Simulation summary

With LAK on r²SCAN geometries, we obtain for a Ga atom (bonded to 4 O; 3.66 Å from the defect) at an O vacancy (charge 0; the missing O was bonded to 2 In and 1 Ga; nearest metals Ga at 1.2 Å, In at 1.8 Å, In at 2.6 Å, Ga at 3.3 Å and Zn at 3.6 Å) in amorphous InGaZnO4 with a low mass density of 5.53 g cm⁻³ (remark: such values missed their lab check; a learned potential made the glass) a C_Q (e²qQ/h) of ⁷¹Ga of 24.6 MHz.